Computed values

[r²SCAN] Ca1 Na2 Nb2 O8 Ta2 (Amm2), carriers: electrons, per-atom: 0.05: r2SCAN-based critical temperature for superconductivity in anisotropic theory under n-type doping of 0.05 electrons per atom = 11.8 K, electron-phonon coupling strength calculated with r2SCAN for 0.05 added electrons per atom = 1.01, Allen-Dynes logarithmic average frequency ωln for n-type doping of 0.05 carriers per atom, calculated with r2SCAN = 14.2 meV